Task: estimate the r²SCAN+rVV10 result for Se₄SnTe₄Zn₇ in Pm, monoclinic.
Answer: Zn-site bond length averaged over the 3 nearest neighbours 2.674 Å